Simulation summary

the insertion channel of the SiH(NH2) + H3Ge-I reaction was studied in ωB97M-V (Psi4), where its binding energy of the complex equals 13.77 kJ/mol.

Within r2SCAN meta-GGA, B substituting for Si in plane 3 (site 4, 4 Si neighbors) at the a-Ti0.50Si0.50/Si interface, sample 14 is found to have a volume added by the dopant of -10.2 Å³, an energy left once the dopant is taken out of 0.00017 eV and a volume change left once the dopant is taken out, in size of 0.25 Å³.